Calculated properties

Crystal	Theory	Solar absorptivity of a planar surface [%]	Daylight transmittance at a film thickness of 10 nm [%]	LSPR quality factor −ε′/ε″ (λ = 555 nm)	Reflectivity at 555 nm [%]	Polarization-dependent reflectance difference (555 nm) [points]
AlB2-type tantalum diboride	r2SCAN	22	22.2	0.76	68	5